Crystal; Symmetry; System; Method; Calculated bandgap [eV]
Nb2MoCo; Fm-3m; (110) surface, 6.6 Å film; HISS; 0.00
(11-20) ordered W0.25Mo0.75Ru surface; P-6m2; 6.9 Å film; r²SCAN; 0.00
Pt4Ni3Co; P1; -; HISS; 0.00
(110) Pt2Y3Si3 surface; Cmcm; 7.8 Å film; r²SCAN; 0.00
(11-20) SrGeF surface; R-3m; 4.1 Å film; WC; 0.73
(001) Co3TaTi2 surface; Imma; 17.6 Å film; HSE06; 0.00
(010) AuAsTe surface; Cm; 6.0 Å film; HSE06; 0.22
ZrRu; Cmcm; -; HSE06; 0.00
V3W2Mo3; Immm; (010) surface, 6.5 Å film; HSE06; 0.00
AlSr2BaO; P4/mmm; -; HSE06; 0.00
Cu2NiAg3Al2; Pm; -; r²SCAN+rVV10; 0.00
(101) Pb2AlZr5 surface; I4/mcm; 12.3 Å film; HSEsol; 0.00